Simulation summary

## clean Si(001)-2×1, reaction SiH2(g) → SiH2* (addition to dangling bonds; the Si atom bridges the two sites) at neighbouring atoms of two dimers in one row (bare Si and bare Si), 2.36 nm² cell
r2SCAN+rVV10 results
remark: a state with two lone dangling bonds may have a lower, spin-polarized form; a structure isn't fully relaxed
change in zero-point energy from the separated reactants to the product: 0.17 eV